formula; symmetry; case; functional; remark; result
Ge1 Sb3 Zr5; P6_3/mcm; relaxed using the r2SCAN functional; r²SCAN + Boltzmann transport with a constant mean free path; this method missed its lab check; "Hall carrier concentration nH at 295 K (from the magnitude of the mean RH) 0.525 ×10²² cm⁻³; μ_Hall/ℓ (T = 295 K, MFP ℓ in nm) 4.73 cm²/Vs"
the gas-phase dissociative electron attachment e⁻ + Sn(tBu) → Sn⁻ + tBu; -; -; r²SCAN-D4//ωB97X-D3(BJ); not checked against measurements; 0 K thermochemical limit for the reaction 0.21 eV
single gas-phase pair of neutral Li and Cd atoms; -; minimum-energy electronic state among those found; scalar-relativistic r²SCAN; -; "energy of the second-lowest electron configuration found relative to the lowest at r = 0.4 Å 0.61 eV; energy of the second-lowest electron configuration found relative to the lowest at r = 0.45 Å 0.50 eV; energy of the second-lowest electron configuration found relative to the lowest at r = 0.5 Å 0.39 eV; energy of the second-lowest electron configuration found relative to the lowest at r = 0.6 Å 0.26 eV; energy of the second-lowest electron configuration found relative to the lowest at r = 0.7 Å 0.29 eV; energy of the second-lowest electron configuration found relative to the lowest at r = 0.8 Å 0.62 eV"
hydroxylated α-Al2O3(0001), with 15.3 bridging OH per nm²; -; "C atom (in C7H9Ru; bonded to 3 H and C) of the adsorbed product of the step O-H* + Ru(EtCp)2 → O-Ru(EtCp)* + EtCpH, coverage 0.73 per nm²"; HSE06 ΔSCF on r²SCAN+rVV10 geometries; "its lab check passed, but had no case like this; the product may have lower forms"; binding energy Eb of the carbon 1s level with respect to the vacuum level of the surface without adsorbates (calibrated to one measured line) 289.31 eV